{"formula": "MgBe3O4", "sg": "Cm", "case": "neutral Be vacancy (site 1 of 3), 32-atom cell", "xc": "DFT-PBE", "largest local magnetic moment (spin contribution) [Bohr magnetons]": 0.431}
{"formula": "neodymium aluminum oxide", "sg": "No. 167", "xc": "DFT-PBEsol", "largest local magnetic moment (spin contribution) [Bohr magnetons]": 2.833}
{"formula": "güggenite (Cu2MgO3)", "case": "(100)-oriented surface, film 8.1 angstroms in thickness", "xc": "PW91", "largest local magnetic moment (spin contribution) [Bohr magnetons]": 0.007}
{"formula": "NbO5Ta", "sg": "No. 10", "case": "neutral vacant Nb site, supercell of 28 atoms", "xc": "DFT-PBEsol", "remark": "doubtful", "largest local magnetic moment (spin contribution) [Bohr magnetons]": 1.200}